We ran PBEsol on cubic La2FeHfS6 in Fm-3m, #225 and found that its lowest Γ-point phonon frequency excluding acoustic modes (imaginary reported as negative) is -171.7 cm-1. We ran LDA on trigonal Pb2CGe in P3m1, #156 and found that its lowest Γ-point phonon frequency excluding acoustic modes (imaginary reported as negative) is 36.17 cm-1.